formula; space group; method; wavenumber of the lowest-lying optical phonon at the Brillouin zone centre (negative if imaginary) [1/cm]; 300 K lattice-scattering resistivity in the basal plane [μΩ cm]; phonon contribution to the c-axis resistivity at 300 K [μΩ cm]; electron-phonon coupling constant λ; 300 K electron mean free path [nm]
Ni5GeSi; P4/mmm; GGA-PBEsol; 144.1; 16.82; 13.49; 0.108; 17.79